1. GaAs (F-43m) at a substitutional Al doping level of 3.4×10²⁰ cm⁻³ (Ga-site dopant fraction x = 1.56%), periodic array of neutral dopants, at the undoped r2SCAN lattice, no spin-orbit coupling: LAK on r²SCAN geometries (remark: not checked against measurements) number of free carriers per dopant in the host's bands 0.00
2. NiAl in Pm-3m, randomly placed Ta atoms on Al sites, 2.8 per 100 lattice sites, or 6% of the Al sites, begun with parallel moments, atoms at rest, averaged over directions, two spin channels in parallel: r²SCAN + Kubo-Greenwood on PBEsol geometries (remark: this functional tends to overestimate metals' moments) residual resistivity 29.6 μΩ cm, residual resistivity per defect concentration 10 μΩ cm per % of sites
3. first intermediate in the aqueous cleavage of the Si-O bond of Si(OH)3-OH by HF, 4 further explicit waters, etchant at 1 mol/L, associative path; at this point: adduct: ωB97M-V/SMD//B3LYP-D4 Si-O Wiberg bond order (bond to the leaving group) 0.52, intrinsic atomic orbital charge on the central Si 1.92 e, intrinsic atomic orbital charge on the leaving O -0.85 e, Si-F Wiberg bond order (new bond) 0.48
4. one Nb atom on free-standing monolayer 1H-WS2 with two neighbouring S vacancies in the upper face, at the transition state for passing through: r²SCAN+rVV10 height above the sheet's mid-plane -2.23 Å, Bader charge of Nb 1.22 e, Hirshfeld moment of Nb 0.67 μB, net spin moment 1 μB, shortest Nb-S distance 2.21 Å, shortest Nb-W distance 2.73 Å